1. Hf2TaNbCr2N6 in C2: MS1 (remark: doubtful: it includes the strain energy of another functional's geometry) HfNbCrN3–HfTaCrN3 mixing energy (C2/m endmembers as reference) -2.718 meV per atom